Calculated properties

1 µm thick Al$_3$InP$_4$ layer with a doping concentration of 3 × 10¹⁶ cm⁻³
functional: VASP (PBE)
breakdown voltage: 53.8 V
electrons' ionisation threshold: 2.89 eV
electrons' drift velocity at breakdown: 0.682 10⁷ cm/s

doped AlGaAs$_2$ layer (d = 1.55 µm, N = 1·10¹⁵ cm⁻³)
functional: diode avalanche simulation with ionisation coefficients from HSE06-matched PBE bands and PBE phonons
breakdown voltage: 56.9 V

30 µm of 2H-BN, doped to 2e15 cm⁻³
functional: VASP (PBE)
breakdown voltage: 11200 V
field at which electrons ionise 10⁴ times per cm: 8.79 MV/cm
holes' ionisation threshold: 7.24 eV

4H-GaN epilayer (10 µm, 1E16 cm⁻³ doping)
functional: VASP (PBE)
breakdown voltage: 1220 V
log10 of the tunnelling current at breakdown: 0.169 A/cm²
field at which electrons ionise 10⁴ times per cm: 2.71 MV/cm
holes' ionisation threshold: 2.98 eV

20 µm of 4H-Al3GaN4, doped to 4e15 cm⁻³
functional: VASP (mBJ)
breakdown voltage: 11300 V
log10 of the tunnelling current at breakdown: -6.45 A/cm²
field at which electrons ionise 10⁴ times per cm: 6.96 MV/cm
holes' ionisation threshold: 5.78 eV

2H-BP drift region with a thickness of 20 µm and a doping level of 2 × 10¹⁵ cm⁻³
functional: PBE bands corrected to HSE06 with PBE electron-phonon scattering, in energy-diffusion and device equations
breakdown voltage: 933 V

C (diamond structure, thickness d = 10 µm, dopant density N = 1 × 10¹⁶ cm⁻³)
functional: PBE bands corrected to HSE06 with PBE electron-phonon scattering, in energy-diffusion and device equations
breakdown voltage: 1380 V

doped Al$_3$InAs$_4$ layer (d = 0.7 µm, N = 1·10¹⁵ cm⁻³)
functional: VASP (PBE)
breakdown voltage: 30.7 V
log10 of the tunnelling current at breakdown: -10.6 A/cm²
electrons' ionisation threshold: 2.66 eV
field at which holes ionise 10⁴ times per cm: 0.480 MV/cm